{"compound": "zinc-blende AlP", "space_group": "F-43m", "method": "GFN1-xTB (tight binding)", "remark": "without LO-TO splitting", "maximum zone-center phonon frequency (no LO-TO splitting) [cm^-1]": 369, "experiment": "zone-centre TO phonon = 54.6 meV (300 K)"}
{"compound": "ordered Sc0.5In0.5N", "space_group": "P4/mmm, No. 123", "system": "+0.5% uniaxial strain parallel to [001]", "method": "PET-MAD-S 1.6 (machine-learned potential)", "remark": "without LO-TO splitting", "maximum zone-center phonon frequency (no LO-TO splitting) [cm^-1]": 509}